Computed values

ordered Cu3Ta0.5Nb0.5Te4 (No. 115) by r²SCAN+rVV10 and r²SCAN -> max. thickness-shear k² 0.4 %, thin-film piezo coefficient e31f (max.) 0.10 C m⁻², maximum harvesting FOM (e31,f)²/(ε_0ε_r) 0.12 GPa
Mg4MnTe4S (I-4) by r²SCAN+rVV10 and HSE06 -> max. thickness-shear k² 1.9 %, thin-film piezo coefficient e31f (max.) 0.17 C m⁻², maximum harvesting FOM (e31,f)²/(ε_0ε_r) 0.45 GPa
Zn2Al2S5 (No. 4) by r²SCAN -> max. thickness-shear k² 1.0 %, thin-film piezo coefficient e31f (max.) 0.22 C m⁻², maximum harvesting FOM (e31,f)²/(ε_0ε_r) 0.7 GPa
BaAg2GeSe3S (No. 1) by r²SCAN+rVV10 and r²SCAN -> max. thickness-shear k² 1.2 %, thin-film piezo coefficient e31f (max.) 0.22 C m⁻², maximum harvesting FOM (e31,f)²/(ε_0ε_r) 0.41 GPa
ZnNiFeF6 (No. 102) by r²SCAN+U and HSE06 -> max. thickness-shear k² 0.0 %, thin-film piezo coefficient e31f (max.) 0.01 C m⁻², maximum harvesting FOM (e31,f)²/(ε_0ε_r) 0 GPa
Ca2TiO(PO4)2 (Cc) by r²SCAN -> max. thickness-shear k² 3.5 %, thin-film piezo coefficient e31f (max.) 0.75 C m⁻², maximum harvesting FOM (e31,f)²/(ε_0ε_r) 2.7 GPa
ordered Mg0.5Hg0.25Zn0.25Se (No. 121) by r²SCAN+rVV10 and r²SCAN -> max. thickness-shear k² 2.2 %, thin-film piezo coefficient e31f (max.) 0.25 C m⁻², maximum harvesting FOM (e31,f)²/(ε_0ε_r) 0.7 GPa
BaAg2TiS4 (No. 23) by r²SCAN -> max. thickness-shear k² 0.8 %, thin-film piezo coefficient e31f (max.) 0.22 C m⁻², maximum harvesting FOM (e31,f)²/(ε_0ε_r) 0.31 GPa
ZnAlPSe (No. 160) by r²SCAN -> max. thickness-shear k² 0.1 %, thin-film piezo coefficient e31f (max.) 0.01 C m⁻², maximum harvesting FOM (e31,f)²/(ε_0ε_r) 0 GPa
Dy3CuGeS7 (No. 173) by r²SCAN -> max. thickness-shear k² 28.1 %, thin-film piezo coefficient e31f (max.) 1.90 C m⁻², maximum harvesting FOM (e31,f)²/(ε_0ε_r) 17.9 GPa
Ba2Cu2O5 (No. 33) by r²SCAN -> max. thickness-shear k² 0.3 %, thin-film piezo coefficient e31f (max.) 0.14 C m⁻², maximum harvesting FOM (e31,f)²/(ε_0ε_r) 0.21 GPa
Y3AlVS7 (No. 173) by r²SCAN and HSE06 -> max. thickness-shear k² 1.8 %, thin-film piezo coefficient e31f (max.) 0.40 C m⁻², maximum harvesting FOM (e31,f)²/(ε_0ε_r) 1.2 GPa